DFT results

At the r²SCAN+rVV10 level, the reaction P-O + HCl → P-Cl + H-O of one molecule with one P-O bond in phosphosilicate glass (PSG) with P:Si = 1:8 (Si₃₂P₄O₇₄ model) (at one 1.58 Å bond picked for a low transition state, with the attacked P bonded to 4 O, and the leaving O to 1 P and 1 Si at an angle of 137° to the bond, with the molecule beside it, before it reacts) (remark: the glass is a bond-switching model) shows a Bader charge of the attacked P of 3.78 e, a Bader charge of the leaving O of -1.59 e, a Bader charge of the molecule's Cl of -0.48 e and a Bader charge of the transferred H of 0.44 e.